{"compound": "NiSrH6", "space_group": "No. 166", "system": "neutral point defect V_H, 32-atom cell", "method": "MS0", "calculated width of the largest electronic gap close to E_F [eV]": 0.969, "calculated energy separation between the highest filled and lowest empty states [eV]": 0.969}
{"compound": "Ge2Sb4STe7", "space_group": "Cm", "system": "neutral S-on-Ge antisite (6-fold site), 42-atom cell", "method": "DFT-HSE06", "calculated width of the largest electronic gap close to E_F [eV]": 0.235, "calculated energy separation between the highest filled and lowest empty states [eV]": 0.235}